Compound  Space group  Method  Interband contribution to ε2 at 3 eV  Interband contribution to ε2 at 5 eV
tetragonal Hf3CuZn2  No. 123  DFT (r2SCAN)  13  9.5